{"formula": "protolytic ligand substitution of RhF6(g) with (CH3)3CNH2(g) that produces Rh((CH3)3CNH)F5(g) and releases HF(g)", "xc": "transition-state theory with Eckart tunneling on r2SCAN-D4//ωB97X-D3(BJ)", "remark": "the same calculation in ωB97M-V missed its lab check on rates; in ωB97M-V at 300 °C it's limited by collisions, so only an upper bound; overstated, as the saddle lies below the reactants", "log10 of the high-pressure-limit rate constant (cm³ molecule⁻¹ s⁻¹) at 100 °C": -11.0, "log10 of the high-pressure-limit rate constant (cm³ molecule⁻¹ s⁻¹) at 200 °C": -11.5, "log10 of the high-pressure-limit rate constant (cm³ molecule⁻¹ s⁻¹) at 300 °C": -11.8, "log10 of the high-pressure-limit rate constant (cm³ molecule⁻¹ s⁻¹) at 400 °C": -11.9}
{"formula": "gas-phase reaction (C5H5)Ta(CO)4 + HCl → TaCl(CO)4 + C5H6", "xc": "transition-state theory with Eckart tunneling on r2SCAN-D4//ωB97X-D3(BJ)", "remark": "the same calculation in ωB97M-V missed its lab check on rates", "log10 of the high-pressure-limit rate constant (cm³ molecule⁻¹ s⁻¹) at 100 °C": -33.3, "log10 of the high-pressure-limit rate constant (cm³ molecule⁻¹ s⁻¹) at 200 °C": -29.1, "log10 of the high-pressure-limit rate constant (cm³ molecule⁻¹ s⁻¹) at 300 °C": -26.4, "log10 of the high-pressure-limit rate constant (cm³ molecule⁻¹ s⁻¹) at 400 °C": -24.4}
{"formula": "the gas-phase protolysis MoCl3F2 + HF → MoCl2F3 + HCl", "xc": "transition-state theory with Eckart tunneling on PW6B95-D3(BJ)//ωB97X-D3(BJ)", "remark": "the same calculation in ωB97M-V missed its lab check on rates; overstated, as the saddle lies below the reactants", "log10 of the high-pressure-limit rate constant (cm³ molecule⁻¹ s⁻¹) at 100 °C": -13.6, "log10 of the high-pressure-limit rate constant (cm³ molecule⁻¹ s⁻¹) at 200 °C": -13.5, "log10 of the high-pressure-limit rate constant (cm³ molecule⁻¹ s⁻¹) at 300 °C": -13.4, "log10 of the high-pressure-limit rate constant (cm³ molecule⁻¹ s⁻¹) at 400 °C": -13.4}
{"formula": "gas-phase protonolysis Hf(N(CH3)2)4 + N2H4 → Hf(N(CH3)2)3(NH2NH) + HN(CH3)2", "xc": "transition-state theory with Eckart tunneling on PW6B95-D3(BJ)//ωB97X-D3(BJ)", "remark": "the same calculation in ωB97M-V missed its lab check on rates; overstated, as the saddle lies below the reactants", "log10 of the high-pressure-limit rate constant (cm³ molecule⁻¹ s⁻¹) at 100 °C": -14.0, "log10 of the high-pressure-limit rate constant (cm³ molecule⁻¹ s⁻¹) at 200 °C": -14.3, "log10 of the high-pressure-limit rate constant (cm³ molecule⁻¹ s⁻¹) at 300 °C": -14.4, "log10 of the high-pressure-limit rate constant (cm³ molecule⁻¹ s⁻¹) at 400 °C": -14.4}
{"formula": "protonolysis reaction CoCl2(g) + HCOOH(g) → Co(HCOO)Cl(g) + HCl(g)", "xc": "transition-state theory with Eckart tunneling on r2SCAN-D4//ωB97X-D3(BJ)", "remark": "the same calculation in ωB97M-V missed its lab check on rates; overstated, as the saddle lies below the reactants", "log10 of the high-pressure-limit rate constant (cm³ molecule⁻¹ s⁻¹) at 100 °C": -11.2, "log10 of the high-pressure-limit rate constant (cm³ molecule⁻¹ s⁻¹) at 200 °C": -11.0, "log10 of the high-pressure-limit rate constant (cm³ molecule⁻¹ s⁻¹) at 300 °C": -11.0, "log10 of the high-pressure-limit rate constant (cm³ molecule⁻¹ s⁻¹) at 400 °C": -11.1}
{"formula": "protonolysis reaction Hf(CH3O)3(OH)(g) + H2O(g) → Hf(CH3O)2(OH)2(g) + CH3OH(g)", "xc": "transition-state theory with Eckart tunneling on ωB97M-V//ωB97X-D3(BJ)", "remark": "this method missed its lab check on rates; overstated, as the saddle lies below the reactants", "log10 of the high-pressure-limit rate constant (cm³ molecule⁻¹ s⁻¹) at 100 °C": -12.6, "log10 of the high-pressure-limit rate constant (cm³ molecule⁻¹ s⁻¹) at 200 °C": -12.8, "log10 of the high-pressure-limit rate constant (cm³ molecule⁻¹ s⁻¹) at 300 °C": -12.9, "log10 of the high-pressure-limit rate constant (cm³ molecule⁻¹ s⁻¹) at 400 °C": -12.9}
{"formula": "exchange reaction MoF6(g) + Ga(CH3)3(g) → Mo(CH3)F5(g) + Ga(CH3)2F(g)", "xc": "transition-state theory with Eckart tunneling on PW6B95-D3(BJ)//ωB97X-D3(BJ) (ωB97X-V for some structures)", "remark": "not checked against measurements", "log10 of the high-pressure-limit rate constant (cm³ molecule⁻¹ s⁻¹) at 100 °C": -18.8, "log10 of the high-pressure-limit rate constant (cm³ molecule⁻¹ s⁻¹) at 200 °C": -18.0, "log10 of the high-pressure-limit rate constant (cm³ molecule⁻¹ s⁻¹) at 300 °C": -17.4, "log10 of the high-pressure-limit rate constant (cm³ molecule⁻¹ s⁻¹) at 400 °C": -17.0}
{"formula": "gas-phase reaction CH3CH2OH + SiCl(OSiH3)3 → HCl + Si(OSiH3)3(OCH2CH3)", "case": "second reactant: a molecular model of a chloride; surface modeled: silica", "xc": "transition-state theory with Eckart tunneling on PBE0-D3(BJ)//ωB97X-D3(BJ)", "remark": "not checked against measurements", "log10 of the high-pressure-limit rate constant (cm³ molecule⁻¹ s⁻¹) at 100 °C": -23.7, "log10 of the high-pressure-limit rate constant (cm³ molecule⁻¹ s⁻¹) at 200 °C": -22.2, "log10 of the high-pressure-limit rate constant (cm³ molecule⁻¹ s⁻¹) at 300 °C": -21.1, "log10 of the high-pressure-limit rate constant (cm³ molecule⁻¹ s⁻¹) at 400 °C": -20.3}
{"formula": "the gas-phase abstraction Al(C2H5)3 + H → Al(CH3CH)(C2H5)2 + H2", "xc": "transition-state theory with Eckart tunneling on PBE0-D3(BJ)//ωB97X-D3(BJ)", "log10 of the high-pressure-limit rate constant (cm³ molecule⁻¹ s⁻¹) at 100 °C": -10.9, "log10 of the high-pressure-limit rate constant (cm³ molecule⁻¹ s⁻¹) at 200 °C": -10.7, "log10 of the high-pressure-limit rate constant (cm³ molecule⁻¹ s⁻¹) at 300 °C": -10.6, "log10 of the high-pressure-limit rate constant (cm³ molecule⁻¹ s⁻¹) at 400 °C": -10.5}
{"formula": "gas-phase reaction CoCp(CO)2 + SiH(OSiH3)3 → CoH(CO)2 + Si(OSiH3)3(cyclo[CHCHCHCHCH])", "case": "second reactant: a molecular model of a hydride; surface modeled: silica", "xc": "transition-state theory with Eckart tunneling on ωB97M-V//ωB97X-D3(BJ)", "remark": "not checked against measurements; needs a change of spin, so may be far slower; another path, which needs no crossing of spins, may set the rate", "log₁₀ k∞ at 100 °C (triplet PES, k∞ in cm³ molec⁻¹ s⁻¹)": -33.5, "log₁₀ k∞ at 200 °C (triplet PES, k∞ in cm³ molec⁻¹ s⁻¹)": -29.6, "log₁₀ k∞ at 300 °C (triplet PES, k∞ in cm³ molec⁻¹ s⁻¹)": -27.1, "log₁₀ k∞ at 400 °C (triplet PES, k∞ in cm³ molec⁻¹ s⁻¹)": -25.3}
{"formula": "protonolysis reaction BCl3(g) + CH3SH(g) → BCl2SCH3(g) + HCl(g)", "xc": "transition-state theory with Eckart tunneling on CCSD(T)//ωB97X-D3(BJ)", "remark": "the same calculation in ωB97M-V missed its lab check on rates", "log10 of the high-pressure-limit rate constant (cm³ molecule⁻¹ s⁻¹) at 100 °C": -24.1, "log10 of the high-pressure-limit rate constant (cm³ molecule⁻¹ s⁻¹) at 200 °C": -21.9, "log10 of the high-pressure-limit rate constant (cm³ molecule⁻¹ s⁻¹) at 300 °C": -20.5, "log10 of the high-pressure-limit rate constant (cm³ molecule⁻¹ s⁻¹) at 400 °C": -19.4}
{"formula": "protonolysis reaction TiF4(g) + CH3SH(g) → Ti(CH3S)F3(g) + HF(g)", "xc": "transition-state theory with Eckart tunneling on PW6B95-D3(BJ)//ωB97X-D3(BJ)", "remark": "the same calculation in ωB97M-V missed its lab check on rates", "log10 of the high-pressure-limit rate constant (cm³ molecule⁻¹ s⁻¹) at 100 °C": -24.2, "log10 of the high-pressure-limit rate constant (cm³ molecule⁻¹ s⁻¹) at 200 °C": -22.0, "log10 of the high-pressure-limit rate constant (cm³ molecule⁻¹ s⁻¹) at 300 °C": -20.5, "log10 of the high-pressure-limit rate constant (cm³ molecule⁻¹ s⁻¹) at 400 °C": -19.4}
{"formula": "gas-phase protolysis Pt(MeCp)(CH3)3 + CH3SH → Pt(CH3S)(MeCp)(CH3)2 + CH4", "xc": "transition-state theory with Eckart tunneling on ωB97M-V//ωB97X-D3(BJ)", "remark": "this method missed its lab check on rates", "log10 of the high-pressure-limit rate constant (cm³ molecule⁻¹ s⁻¹) at 100 °C": -34.7, "log10 of the high-pressure-limit rate constant (cm³ molecule⁻¹ s⁻¹) at 200 °C": -30.6, "log10 of the high-pressure-limit rate constant (cm³ molecule⁻¹ s⁻¹) at 300 °C": -27.8, "log10 of the high-pressure-limit rate constant (cm³ molecule⁻¹ s⁻¹) at 400 °C": -25.8}
{"formula": "protonolysis reaction MoOCl4(g) + HBr(g) → MoOBrCl3(g) + HCl(g)", "xc": "transition-state theory with Eckart tunneling on r2SCAN-D4//ωB97X-D3(BJ)", "remark": "the same calculation in ωB97M-V missed its lab check on rates", "log10 of the high-pressure-limit rate constant (cm³ molecule⁻¹ s⁻¹) at 100 °C": -17.7, "log10 of the high-pressure-limit rate constant (cm³ molecule⁻¹ s⁻¹) at 200 °C": -16.7, "log10 of the high-pressure-limit rate constant (cm³ molecule⁻¹ s⁻¹) at 300 °C": -16.1, "log10 of the high-pressure-limit rate constant (cm³ molecule⁻¹ s⁻¹) at 400 °C": -15.6}
{"formula": "the gas-phase ligand exchange PtF6 + SiH2Cl2 → PtClF5 + SiH2ClF", "xc": "transition-state theory with Eckart tunneling on PBE0-D3(BJ)//ωB97X-D3(BJ)", "remark": "not checked against measurements; in ωB97M-V at 300 °C it's limited by collisions, so only an upper bound; a lower saddle may exist; overstated, as the saddle lies below the reactants; strong spin-orbit coupling is left out", "log10 of the high-pressure-limit rate constant (cm³ molecule⁻¹ s⁻¹) at 100 °C": -9.8, "log10 of the high-pressure-limit rate constant (cm³ molecule⁻¹ s⁻¹) at 200 °C": -10.3, "log10 of the high-pressure-limit rate constant (cm³ molecule⁻¹ s⁻¹) at 300 °C": -10.8, "log10 of the high-pressure-limit rate constant (cm³ molecule⁻¹ s⁻¹) at 400 °C": -11.1}
{"formula": "gas-phase insertion MoHCp(CO)3 + SiF2 → Mo(SiHF2)Cp(CO)3", "xc": "transition-state theory with Eckart tunneling on ωB97M-V//ωB97X-D3(BJ)", "remark": "this method missed its lab check on rates; part of the path wasn't followed, so the barrier may be higher; may be far slower at low pressure", "log10 of the high-pressure-limit rate constant (cm³ molecule⁻¹ s⁻¹) at 100 °C": -29.6, "log10 of the high-pressure-limit rate constant (cm³ molecule⁻¹ s⁻¹) at 200 °C": -26.4, "log10 of the high-pressure-limit rate constant (cm³ molecule⁻¹ s⁻¹) at 300 °C": -24.3, "log10 of the high-pressure-limit rate constant (cm³ molecule⁻¹ s⁻¹) at 400 °C": -22.8}